{"compound": "low-density amorphous InGaZnO4 (5.24 g/cm³)", "system": "O atom (neighbours Ga at 1.84 Å (which has 4 O), Ga at 1.96 Å (5 O), In at 2.11 Å (5 O); 2.43 Å from the defect) at an O vacancy (charge +2; the missing O was bonded to 1 In, 1 Ga and 1 Zn; nearest metals In at 2.5 Å, Zn at 2.7 Å, Ga at 2.8 Å, Zn at 3.0 Å and In at 3.1 Å), 1 eV broadening, energy scale calibrated to ZnO's measured peak", "method": "LAK with a full core hole on r2SCAN geometries", "remark": "not checked against measurements; a learned potential made the glass", "O K-edge XANES peak height (absolute cross section, peak 1 of 4) [Mb]": 1.11, "O K-edge absorption cross section at the 2nd of 4 peaks [Mb]": 0.87, "O K-edge XANES peak cross-section (peak 3 of 4) [Mb]": 0.40, "σ_abs at the 4th of 4 O K-edge maxima [Mb]": 0.40}